amorphous Al2O3 with 7.2 OH per nm², surface Al atom (bonded to 5 O, and to I of the adsorbate; 2.0 Å below the adsorbate-free surface's top heavy atom) beside intact adsorbed HfI4, coverage 0.90 per nm² by HSE06 ΔSCF on r2SCAN+rVV10 geometries (remark: its lab check passed, but had no case like this; one small patch, and a learned potential made the glass; the surface is metastable, as it has a lower form; a bond of the surface opens) => Al 2p3/2 core-level shift with respect to the substrate line 0.41 eV